Computed values

| Crystal | Functional | Remark | Result |
|---|---|---|---|
| hafnium silicate (100) [I41/amd] on copper indium diselenide (101) [I-42d] | r2SCAN+rVV10 | - | work of separation 0.334 J/m²; shortest distance across 2.22 Å; interface dipole -0.00443 eV |
| I4/mmm In(110) on P42/mnm MoO2(100), fit 3 | r2SCAN+rVV10 | - | work of separation 0.839 J/m²; shortest distance across 2.14 Å; contact potential -1.97 eV |
| MgAu(110) [Pm-3m] on ZrRh3(110) [Pm-3m], fit 3 | r2SCAN+rVV10 | - | work of separation 3.21 J/m²; shortest distance across 2.58 Å; contact potential -0.488 eV |
| calcium oxide (100) [Fm-3m] on CaSnF6(11-20) [R-3] | r2SCAN+rVV10 | - | work of separation 0.773 J/m²; shortest distance across 2.00 Å; interface dipole -1.16 eV |
| hafnium oxide (011) [Pbca] on CaPdF6(01-12) [R-3] | r2SCAN+rVV10 | - | work of separation 0.990 J/m²; shortest distance across 2.15 Å; interface dipole -0.675 eV |
| V6C5(0001) [P3112] on tungsten(110) [Im-3m], fit 2 | r2SCAN+rVV10 | - | work of separation 6.00 J/m²; shortest distance across 1.97 Å; contact potential 0.417 eV |
| zinc thioaluminate (100) [Fd-3m] on NaScO2(10-14) [R-3m] | r2SCAN+rVV10 | - | work of separation 0.551 J/m²; shortest distance across 1.80 Å; interface dipole 2.62 eV |
| aluminum(100) [Fm-3m] on gadolinium tantalate (010) [P2/c] | r2SCAN+rVV10 | this method failed a lab check: work of separation | work of separation 0.644 J/m² |
| hafnium dodecaboride (110) [Fm-3m] on tungsten(110) [Im-3m] | r2SCAN+rVV10 | - | work of separation 5.73 J/m²; shortest distance across 2.12 Å; contact potential 0.137 eV |
| Ba2ZrS4(001) [I4/mmm] on zinc selenide (100) [F-43m] | r2SCAN+rVV10 | - | work of separation 0.636 J/m²; shortest distance across 2.29 Å; interface dipole -1.76 eV |
| lanthanum oxyorthosilicate (010) [P21/c] on Ca4P2O(001) [I4/mmm], fit 2 | r2SCAN+rVV10 | - | work of separation 0.978 J/m²; shortest distance across 2.17 Å; interface dipole -0.769 eV |
| lanthanum monosulfide (100) [Fm-3m] on gold(100) [Fm-3m] | r2SCAN+rVV10 | - | work of separation 2.18 J/m²; shortest distance across 3.23 Å; contact potential -3.11 eV |
| aluminum(111) [Fm-3m] on CsAuCl3(112) [I4/mmm] | r2SCAN+rVV10 | this method failed a lab check: work of separation | work of separation 1.35 J/m² |
| R-3m CaCN2(01-12) on Pnma CaSc2O4(001) | r2SCAN+rVV10 | - | work of separation 1.06 J/m²; shortest distance across 2.25 Å; interface dipole -0.879 eV |
| YNi2(110) [Fd-3m] on Ti5Se4(110) [I4/m] | r2SCAN+rVV10 | - | work of separation 2.22 J/m²; shortest distance across 2.19 Å; contact potential 0.414 eV |
| TiTc(110) [Pm-3m] on Nb3Pt(110) [Pm-3n] | r2SCAN+rVV10 | - | work of separation 4.79 J/m²; shortest distance across 2.44 Å; contact potential -0.114 eV |
| molybdenum diselenide (0001) [P63/mmc] on barium titanate (100) [P4mm] | r2SCAN+rVV10 | - | work of separation 0.509 J/m²; shortest distance across 2.94 Å; interface dipole -0.373 eV |
| aluminum(100) [Fm-3m] on strontium selenide (100) [Fm-3m] | r2SCAN+rVV10 | this method failed a lab check: work of separation | work of separation 0.540 J/m² |
| Ge2As2Te5(0001) [P-3m1] on BaCu2Se2(101) [Pnma] | r2SCAN+rVV10 | - | work of separation 0.430 J/m²; shortest distance across 2.58 Å |
| SrCaGe(001) [Pnma] on alumina(11-23) [R-3c], fit 3 | r2SCAN+rVV10 | - | work of separation 1.85 J/m²; shortest distance across 2.36 Å; interface dipole 0.0415 eV |
| copper(111) [Fm-3m] on lanthanum vanadate (011) [P21/c] | r2SCAN+rVV10 | this method failed a lab check: work of separation | work of separation 0.563 J/m² |
| tungsten(110) [Im-3m] on TmIn3(110) [Pm-3m] | r2SCAN+rVV10 | - | work of separation 3.12 J/m²; shortest distance across 2.75 Å; contact potential 0.812 eV |
| Ir(001) on TiN(001) (rock salt structure) | r2SCAN+rVV10 | - | work of separation 3.49 J/m²; work of adhesion (at most twice the metal's surface energy) 3.49 J/m²; contact angle 90.9 degrees; spacing 2.12 Å |
| Fm-3m BaO(100) on I-42d CuInS2(101) | r2SCAN+rVV10 | - | work of separation 0.595 J/m²; shortest distance across 2.03 Å; interface dipole -1.72 eV |